AlCuNiAg (space group #47)
functional: PET-OMat-S (machine-learned potential)
lowest zone-center optical phonon frequency (negative if imaginary): 103.9 1/cm

C4H12CdI2N4S4 (space group Fdd2)
functional: rVV10
mean atomic volume: 15.3 Å3/atom